Calculated properties

r²SCAN gives cubic Zr<sub>3</sub>InB in Pm-3m a ΔH<sub>f</sub> of -0.51 eV atom⁻¹.
GGA-PBEsol predicts that Zn3BeSeTeS2 in Pmm2, No. 25 (remark: doubtful) has a directionally averaged hole effective mass (harmonic mean) of 0.453 m₀.
TM predicts that Ca3AsIBr2 in #123 has a ΔH<sub>f</sub> of -1.83 eV atom⁻¹.
mBJ predicts that monoclinic K<sub>2</sub>Li<sub>2</sub>PtO<sub>4</sub> in C2/m (remark: doubtful) has a directionally averaged hole effective mass (harmonic mean) of 3.464 m₀.
r²SCAN predicts that cubic YZrZn<sub>4</sub> in F-43m (on the lattice of YZrAl4) has a calculated band gap E<sub>g</sub> of 0.00 eV.
GGA-PBEsol gives MgGa2PbN4 in #121 a cell volume per atom of 13.1 Å³ per atom.
HISS gives tetragonal Al<sub>3</sub>N<sub>2</sub>P in I-4m2 a min. optical phonon freq. at Γ (imag. as negative) of 196.6 cm⁻¹.
PET-OMAD-S (machine-learned potential) gives tetragonal Hf<sub>2</sub>ZrRh in P4/mmm (remark: without LO-TO splitting) a highest-frequency Γ mode without LO–TO splitting of 169 cm⁻¹.